Calculated properties

orthorhombic lanthanum orthotantalate
functional: HSE
calculated least direct gap: 5.02 eV

NiAs-type CuSn [P63/mmc]
functional: r²SCAN
shear modulus: 42 GPa
Young's modulus: 108 GPa

Mg2FeTa2O8 (magnesium iron tantalum oxide) [C2/c]
functional: r2SCAN+U
density: 6.74 g/cm³
energy above competing phases: 12 meV/atom

LaBiSe (lanthanum bismuth selenide) [P4/nmm]
functional: r²SCAN
volume: 30 Å³ per atom

NbO [Pm-3m]
functional: anisotropic Eliashberg theory in PBEsol
superconducting temperature by anisotropic Eliashberg theory: 1.8 K
experimental value: superconducting temperature 1.25 K (NaCl type with ordered vacancies, broad transition)

Sc2TaC2 (scandium tantalum carbide) [C2/c]
functional: r²SCAN
density: 6.73 g/cm³
energy above competing phases: -14 meV/atom
cohesive energy: 6.95 eV/atom
states at Fermi level: 0.32 per eV per atom

Hf2MoAl3 [P63/mmc], spin-orbit: if heavy
functional: derived from Eliashberg theory (on r2SCAN's linear response, with PBEsol's spin-orbit correction)
depairing current density without defects: 8.57 MA/cm²

MgInGaTe4 (magnesium indium gallium telluride) [I-4]
functional: r2SCAN+rVV10
bulk modulus: 30 GPa

Cu2Al2Te3Se [C2]
functional: r²SCAN
bulk modulus: 59 GPa

C49 hafnium disilicide
functional: Eliashberg theory (on r2SCAN's linear response, with PBEsol's spin-orbit correction)
Sommerfeld coefficient γ in r2SCAN, with any correction for spin-orbit coupling: 1.95 mJ/(mol K²)
superconducting temperature by anisotropic Eliashberg theory in r2SCAN, with any correction for spin-orbit coupling: 0.0 K
electron-phonon coupling λ in r2SCAN, with any correction for spin-orbit coupling: 0.26
superconducting temperature by isotropic Eliashberg theory in r2SCAN, with any correction for spin-orbit coupling: 0.0 K
product of λ and the phonons' mean square energy: 232 meV²
logarithmic mean energy of the phonons that couple in r2SCAN, with any correction for spin-orbit coupling: 23.7 meV

Li-Ca-Ga compound Li3CaGa2 [Cmcm]
functional: r²SCAN
net magnetic moment: 0.0 μB per atom

Sc2GeTe [R-3m]
functional: HSE
net magnetic moment: 0.0 μB per atom

silicon ditelluride [C2/c]
functional: r2SCAN+rVV10
shear modulus: 13 GPa
Young's modulus: 33 GPa

BaPtAs2 (barium platinum arsenide) [Cmcm]
functional: r²SCAN
formation energy: -1.0 eV per atom

Mg3RuO6 (magnesium ruthenium oxide) [R-3]
functional: r²SCAN
largest atomic moment: 1.25 μB
magnetisation: 0.22 T
size of the spin polarisation at Fermi level: 100 %
lead of parallel spins over the best other order: 43 meV per magnetic atom

Cu2ZnSiSe4 [Pmn21]
functional: an optimally tuned hybrid with spin-orbit coupling
calculated band gap: 1.9 eV
experimental value: band gap 2.15 eV (wurtz-stannite, indirect, E perpendicular to c, extrapolated to 0 K)